Formula, Symmetry, Functional, Result
RuSc₃Y₃Te₂, #189, DFT-r2SCAN, number of electrons in occupied 5s states per Te atom 1.6; occupied Te 5s band center relative to the Fermi level -12.80 eV; number of electrons in occupied 5p states per Te atom 4.5; occupied Te 5p band center relative to the Fermi level -4.62 eV
Tutton salt Tl₂Mn(SO₄)₂·6H₂O, -, r²SCAN+U+rVV10, number of electrons in occupied 6s states per Tl atom 2.0; VBM-referenced center of mass of the occupied Tl 6s partial DOS -3.39 eV; number of electrons in occupied 6p states per Tl atom 0.5; VBM-referenced center of mass of the occupied Tl 6p partial DOS -4.25 eV; number of electrons in occupied 3d states per Mn atom 5.2; VBM-referenced center of mass of the occupied Mn 3d partial DOS -1.93 eV